Calculated properties

formula & space group & theory & result \\
\hline
IrTlGe₄ & No. 140 & DFT-r2SCAN & shear modulus μ 22 GPa; Young's modulus E 57 GPa \\
Mo₂NiB₂H & No. 127 & DFT-r2SCAN & total magnetic moment per atom 0.0 Bohr magnetons per atom \\